First-principles data

We ran PET-MAD, harmonic, on a structure that the potential relaxed and DFT didn't on InZn3Cu3 (P21/m) and found that its MLIP-predicted lowest ω_opt(Γ) (< 0 if imaginary) is 10 1/cm, its maximum phonon frequency at Γ from a machine-learned interatomic potential (no NAC) is 235 1/cm, its lowest vibrational wavenumber among modes that double the unit cell (machine-learned force field, negative when imaginary) is 4 1/cm, its largest imaginary phonon frequency from a machine-learning potential (given as negative, 0 if none) is 0 1/cm, its upper limit of the phonon spectrum predicted by an ML potential is 235 1/cm and its first moment of the normalised phonon DOS from a machine-learned potential is 138 1/cm.
When V2BaO2F8 (P2) is calculated with a learned potential, harmonic, on a structure that the potential relaxed and DFT didn't, the MLIP-predicted lowest ω_opt(Γ) (< 0 if imaginary) is -57 1/cm, the maximum phonon frequency at Γ from a machine-learned interatomic potential (no NAC) is 1093 1/cm, the lowest vibrational wavenumber among modes that double the unit cell (machine-learned force field, negative when imaginary) is -57 1/cm, the largest imaginary phonon frequency from a machine-learning potential (given as negative, 0 if none) is -57 1/cm and the upper limit of the phonon spectrum predicted by an ML potential is 1093 1/cm.
When Sn3Co3As4 (C2/c) is calculated with PET-MAD, harmonic, on a structure that the potential relaxed and DFT didn't, the MLIP-predicted lowest ω_opt(Γ) (< 0 if imaginary) is 34 1/cm, the maximum phonon frequency at Γ from a machine-learned interatomic potential (no NAC) is 307 1/cm, the lowest vibrational wavenumber among modes that double the unit cell (machine-learned force field, negative when imaginary) is 19 1/cm, the largest imaginary phonon frequency from a machine-learning potential (given as negative, 0 if none) is 0 1/cm, the upper limit of the phonon spectrum predicted by an ML potential is 307 1/cm and the first moment of the normalised phonon DOS from a machine-learned potential is 174 1/cm.
When Dy2Eu3Si3 (P4/mbm) is calculated with PET-OMat, harmonic, on a structure that the potential relaxed and DFT didn't, the MLIP-predicted lowest ω_opt(Γ) (< 0 if imaginary) is 31 1/cm, the maximum phonon frequency at Γ from a machine-learned interatomic potential (no NAC) is 344 1/cm, the lowest vibrational wavenumber among modes that double the unit cell (machine-learned force field, negative when imaginary) is 16 1/cm, the largest imaginary phonon frequency from a machine-learning potential (given as negative, 0 if none) is 0 1/cm, the upper limit of the phonon spectrum predicted by an ML potential is 344 1/cm and the first moment of the normalised phonon DOS from a machine-learned potential is 131 1/cm.
When La2GeTe4 (P-4m2) is calculated with PET-MAD, harmonic, on a structure that the potential relaxed and DFT didn't, the MLIP-predicted lowest ω_opt(Γ) (< 0 if imaginary) is 5 1/cm, the maximum phonon frequency at Γ from a machine-learned interatomic potential (no NAC) is 240 1/cm, the lowest vibrational wavenumber among modes that double the unit cell (machine-learned force field, negative when imaginary) is -12 1/cm, the largest imaginary phonon frequency from a machine-learning potential (given as negative, 0 if none) is -12 1/cm and the upper limit of the phonon spectrum predicted by an ML potential is 240 1/cm.
We ran PET-OMat, harmonic, on a structure that the potential relaxed and DFT didn't on RhOSe (Iba2) and found that its MLIP-predicted lowest ω_opt(Γ) (< 0 if imaginary) is -10 1/cm, its maximum phonon frequency at Γ from a machine-learned interatomic potential (no NAC) is 761 1/cm, its lowest vibrational wavenumber among modes that double the unit cell (machine-learned force field, negative when imaginary) is -10 1/cm, its largest imaginary phonon frequency from a machine-learning potential (given as negative, 0 if none) is -10 1/cm and its upper limit of the phonon spectrum predicted by an ML potential is 761 1/cm.
When IrPt2CoTe6 (P2/m) is calculated with PET-OMat, harmonic, on a structure that the potential relaxed and DFT didn't, the MLIP-predicted lowest ω_opt(Γ) (< 0 if imaginary) is -76 1/cm, the maximum phonon frequency at Γ from a machine-learned interatomic potential (no NAC) is 269 1/cm, the lowest vibrational wavenumber among modes that double the unit cell (machine-learned force field, negative when imaginary) is -104 1/cm, the largest imaginary phonon frequency from a machine-learning potential (given as negative, 0 if none) is -104 1/cm and the upper limit of the phonon spectrum predicted by an ML potential is 277 1/cm.
When Ge2WSe7 (P2) is calculated with PET-MAD, harmonic, on a structure that the potential relaxed and DFT didn't, the MLIP-predicted lowest ω_opt(Γ) (< 0 if imaginary) is 7 1/cm, the maximum phonon frequency at Γ from a machine-learned interatomic potential (no NAC) is 312 1/cm, the lowest vibrational wavenumber among modes that double the unit cell (machine-learned force field, negative when imaginary) is 4 1/cm, the largest imaginary phonon frequency from a machine-learning potential (given as negative, 0 if none) is 0 1/cm, the upper limit of the phonon spectrum predicted by an ML potential is 312 1/cm and the first moment of the normalised phonon DOS from a machine-learned potential is 159 1/cm.